DFT results

SrSn2P2 in P63/mmc by r2SCAN => ΔH_f -0.6 eV atom⁻¹
Zn3VSiN5 in P21 by HSE06 => calculated smallest valence-to-conduction band separation at the same k-point 3.15 eV
ScCoSi₂ in P6₃/mmc, #194 by r2SCAN => crystal density 4.69 g cm⁻³, decomposition energy (negative if stable) -15 meV/atom, cohesive energy per atom 5.25 eV atom⁻¹, electronic density of states at the Fermi level N(E_F) 0.10 per eV per atom
KNaTiF₆ in P4/nmm, #129 by r2SCAN => volume per atom 16 Å^3/atom